First-principles data

PET-OMat-S (machine-learned potential) predicts that KZn2BO3Cl2 in R32 has a volume of 22 A^3/atom. PET-MAD-S 1.6 (machine-learned potential) predicts that fluorite-type CoSi2 in Fm-3m (remark: without LO-TO splitting) has a highest-frequency Γ mode without LO–TO splitting of 305 cm⁻¹.